optB86b-vdW gives a ZnBr₂/SnS₂ bilayer with CdI₂-type ZnBr₂ over SnS₂, antiparallel, in AbC AcB stacking (sites labeled bottom to top, uppercase for anions and lowercase for cations, strained to the same lattice parameter) (remark: not checked against measurements) a vacuum-aligned VBM (upper-side vacuum) of -6.816 eV and an E_CBM w.r.t. the vacuum above the top surface of -5.282 eV. rev-vdW-DF2 gives a bilayer of α-In2Se3-type In2Te3 (fourfold side down) in AbBcA BaAcB stacking (sites lettered from the bottom, anions in capitals) (remark: not checked against measurements; rough, as the gap is nearly or fully closed; a layer's own planes slip at some shifts, so it may keep its form only by symmetry) a vacuum-aligned VBM (upper-side vacuum) of -5.639 eV and an E_CBM w.r.t. the vacuum above the top surface of -5.615 eV.